{"formula": "antipolar orthorhombic Hf₀.₅Zr₀.₅O₂ (space group Pbca) in which lanthanum and germanium substitute for 6.25% and 3.12% of the cations, respectively, and 1.56% of the oxygen sites are left empty to compensate", "case": "stress-free, Zr₁₅Hf₁₄La₂GeO₆₃ SQS supercell, one configuration", "xc": "r2SCAN meta-GGA", "remark": "not checked against measurements", "energy difference from the polar Pca2_1 phase, E − E(Pca2_1) [meV per formula unit]": -4.1}
{"formula": "niobium and nitrogen co-doped monoclinic ZrO₂ (P21/c) with cation-site and anion-site dopant fractions of 12.5% and 6.25% respectively", "case": "stress-free, Zr₂₈Nb₄O₆₀N₄ SQS supercell, one configuration", "xc": "r2SCAN+rVV10", "remark": "not checked against measurements", "energy difference from the polar Pca2_1 phase, E − E(Pca2_1) [meV per formula unit]": -44.7}
{"formula": "antipolar orthorhombic (Pbca) HfO2 with Lu on 12.5% of the cation sites and Nb on 12.5% of the cation sites", "case": "stress-free, one quasi-random Hf24Lu4Nb4O64 cell", "xc": "r2SCAN+rVV10", "remark": "not checked against measurements", "energy difference from the polar Pca2_1 phase, E − E(Pca2_1) [meV per formula unit]": -17.1}
{"formula": "Nd-doped monoclinic ZrO₂ (P21/c) with Nd on 12.5% of cation sites and charge-compensating vacancies on 3.12% of O sites", "case": "stress-free, Zr₂₈Nd₄O₆₂ SQS supercell, one configuration", "xc": "GGA-PBEsol", "remark": "not checked against measurements; the polar phase is strongly distorted", "energy difference from the polar Pca2_1 phase, E − E(Pca2_1) [meV per formula unit]": -11.7}
{"formula": "monoclinic (P21/c) Hf0.5Zr0.5O2 with Al on 12.5% of the cation sites, Ti on 6.25% of the cation sites and compensating vacancies on 3.12% of the O sites", "case": "stress-free, one quasi-random Hf13Zr13Al4Ti2O62 cell", "xc": "r2SCAN+rVV10", "remark": "not checked against measurements; a more distorted form of the stress-free polar phase is lower", "energy difference from the polar Pca2_1 phase, E − E(Pca2_1) [meV per formula unit]": -55.8}
{"formula": "gallium and niobium co-doped tetragonal-phase Hf₀.₅Zr₀.₅O₂ (P42/nmc), at 12.5% and 12.5% of cation sites, respectively", "case": "stress-free, Hf₁₂Zr₁₂Ga₄Nb₄O₆₄ SQS supercell, one configuration", "xc": "GGA-PBEsol", "remark": "the same calculation in r2SCAN+rVV10 missed its lab check; the tetragonal cell is distorted, and is tetragonal only on average", "energy difference from the polar Pca2_1 phase, E − E(Pca2_1) [meV per formula unit]": -10.5}
{"formula": "charge-compensated Sr-doped tetragonal Hf₀.₅Zr₀.₅O₂ (P42/nmc) with Sr on 3.12% of cation sites and vacancies on 1.56% of O sites", "case": "stress-free, Zr₁₆Hf₁₅SrO₆₃ SQS supercell, one configuration", "xc": "DFT-LDA", "remark": "the same calculation in r2SCAN+rVV10 missed its lab check; the tetragonal cell is distorted, and is tetragonal only on average", "energy difference from the polar Pca2_1 phase, E − E(Pca2_1) [meV per formula unit]": 24.7}
{"formula": "m-HfO₂ (space group P21/c) with substitutional La at 6.25% and Al at 6.25% of cation sites plus charge-compensating vacancies at 3.12% of O sites", "case": "stress-free, Hf₂₈La₂Al₂O₆₂ SQS supercell, one configuration", "xc": "GGA-PBEsol", "remark": "not checked against measurements; the polar phase is strongly distorted", "energy difference from the polar Pca2_1 phase, E − E(Pca2_1) [meV per formula unit]": -30.9}
{"formula": "Ce-doped tetragonal Hf₀.₅Zr₀.₅O₂ (P42/nmc) with 12.5% of the cation sites substituted", "case": "stress-free, Hf₁₄Zr₁₄Ce₄O₆₄ SQS supercell, one configuration", "xc": "GGA-PBEsol", "remark": "the same calculation in r2SCAN+rVV10 missed its lab check", "energy difference from the polar Pca2_1 phase, E − E(Pca2_1) [meV per formula unit]": 25.4}
{"formula": "m-ZrO₂ (space group P21/c) with substitutional Al at 6.25% and Ga at 6.25% of cation sites plus charge-compensating vacancies at 3.12% of O sites", "case": "stress-free, Zr₂₈Al₂Ga₂O₆₂ SQS supercell, one configuration", "xc": "r2SCAN+rVV10", "remark": "not checked against measurements; the polar phase is strongly distorted", "energy difference from the polar Pca2_1 phase, E − E(Pca2_1) [meV per formula unit]": -29.7}
{"formula": "gadolinium–germanium co-doped tetragonal Hf₀.₅Zr₀.₅O₂ (P42/nmc), on 6.25% and 3.12% of cation sites respectively, with 1.56% of O sites vacant as compensation", "case": "stress-free, Zr₁₅Hf₁₄Gd₂GeO₆₃ SQS supercell, one configuration", "xc": "HSE06 on r2SCAN+rVV10 geometries", "remark": "the same calculation in r2SCAN+rVV10 missed its lab check", "energy difference from the polar Pca2_1 phase, E − E(Pca2_1) [meV per formula unit]": -9.5}
{"formula": "Ga-doped monoclinic HfO₂ (P21/c) with Ga on 18.8% of cation sites and charge-compensating vacancies on 4.69% of O sites", "case": "stress-free, Hf₂₆Ga₆O₆₁ SQS supercell, one configuration", "xc": "r2SCAN+rVV10", "remark": "not checked against measurements", "energy difference from the polar Pca2_1 phase, E − E(Pca2_1) [meV per formula unit]": -66.1}
{"formula": "aluminum–titanium co-doped tetragonal HfO₂ (P42/nmc), on 12.5% and 6.25% of cation sites respectively, with 3.12% of O sites vacant as compensation", "case": "stress-free, Hf₂₆Al₄Ti₂O₆₂ SQS supercell, one configuration", "xc": "r2SCAN+rVV10", "remark": "this method missed its lab check; the polar phase is strongly distorted; the tetragonal cell is distorted, and is tetragonal only on average", "energy difference from the polar Pca2_1 phase, E − E(Pca2_1) [meV per formula unit]": -46.0}
{"formula": "monoclinic (P21/c) ZrO2 with Gd on 6.25% of the cation sites, Ti on 3.12% of the cation sites and compensating vacancies on 1.56% of the O sites", "case": "stress-free, one quasi-random Zr29Gd2TiO63 cell", "xc": "HSE06 on r2SCAN+rVV10 geometries", "remark": "not checked against measurements", "energy difference from the polar Pca2_1 phase, E − E(Pca2_1) [meV per formula unit]": -56.5}
{"formula": "Si:Hf₀.₅Zr₀.₅O₂, monoclinic P21/c, with Si on 6.25% of cation sites and uncompensated V_O on 3.12% of O sites", "case": "stress-free, Hf₁₅Zr₁₅Si₂O₆₂ SQS supercell, one configuration", "xc": "GGA-PBEsol", "remark": "not checked against measurements; the polar phase is strongly distorted", "energy difference from the polar Pca2_1 phase, E − E(Pca2_1) [meV per formula unit]": -39.6}
{"formula": "monoclinic (P21/c) ZrO2 with Si on 3.12% of the cation sites and uncompensated vacancies on 1.56% of the O sites", "case": "stress-free, one quasi-random Zr31SiO63 cell", "xc": "GGA-PBEsol", "remark": "not checked against measurements", "energy difference from the polar Pca2_1 phase, E − E(Pca2_1) [meV per formula unit]": -32.6}
{"formula": "Er-doped monoclinic ZrO₂ (P21/c) with Er on 6.25% of cation sites and charge-compensating vacancies on 1.56% of O sites", "case": "stress-free, Zr₃₀Er₂O₆₃ SQS supercell, one configuration", "xc": "r2SCAN meta-GGA", "remark": "not checked against measurements", "energy difference from the polar Pca2_1 phase, E − E(Pca2_1) [meV per formula unit]": -43.5}
{"formula": "non-polar orthorhombic (Pbcn) HfO2 with B on 6.25% of the cation sites and compensating vacancies on 1.56% of the O sites", "case": "stress-free, one quasi-random Hf30B2O63 cell", "xc": "r2SCAN+rVV10", "remark": "not checked against measurements", "energy difference from the polar Pca2_1 phase, E − E(Pca2_1) [meV per formula unit]": 104.9}
{"formula": "monoclinic (P21/c) Hf0.5Zr0.5O2 with Ba on 6.25% of the cation sites and compensating vacancies on 3.12% of the O sites", "case": "stress-free, one quasi-random Hf15Zr15Ba2O62 cell", "xc": "DFT-LDA", "remark": "not checked against measurements", "energy difference from the polar Pca2_1 phase, E − E(Pca2_1) [meV per formula unit]": -16.2}
{"formula": "antipolar orthorhombic ZrO₂ (space group Pbca) in which yttrium and germanium substitute for 6.25% and 3.12% of the cations, respectively, and 1.56% of the oxygen sites are left empty to compensate", "case": "stress-free, Zr₂₉Y₂GeO₆₃ SQS supercell, one configuration", "xc": "HSE06 on r2SCAN+rVV10 geometries", "remark": "not checked against measurements", "energy difference from the polar Pca2_1 phase, E − E(Pca2_1) [meV per formula unit]": 1.8}
{"formula": "non-polar orthorhombic (Pbcn) HfO2 with uncompensated vacancies on 6.25% of the O sites", "case": "no external stress, supercell composition Hf₃₂O₆₀", "xc": "GGA-PBEsol", "remark": "not checked against measurements", "energy difference from the polar Pca2_1 phase, E − E(Pca2_1) [meV per formula unit]": 98.7}
{"formula": "monoclinic (P21/c) ZrO2 with Al on 12.5% of the cation sites and compensating vacancies on 3.12% of the O sites", "case": "stress-free, one quasi-random Zr28Al4O62 cell", "xc": "DFT-LDA", "remark": "not checked against measurements; the polar phase is strongly distorted", "energy difference from the polar Pca2_1 phase, E − E(Pca2_1) [meV per formula unit]": -17.8}
{"formula": "monoclinic (P21/c) ZrO2 with Ca on 6.25% of the cation sites and compensating vacancies on 3.12% of the O sites", "case": "stress-free, one quasi-random Zr30Ca2O62 cell", "xc": "GGA-PBEsol", "remark": "not checked against measurements; the polar phase is strongly distorted", "energy difference from the polar Pca2_1 phase, E − E(Pca2_1) [meV per formula unit]": -36.3}
{"formula": "Bi-doped monoclinic ZrO₂ (P21/c) with Bi on 12.5% of cation sites and charge-compensating vacancies on 3.12% of O sites", "case": "stress-free, Zr₂₈Bi₄O₆₂ SQS supercell, one configuration", "xc": "DFT-LDA", "remark": "not checked against measurements; the monoclinic phase is strongly distorted", "energy difference from the polar Pca2_1 phase, E − E(Pca2_1) [meV per formula unit]": -6.7}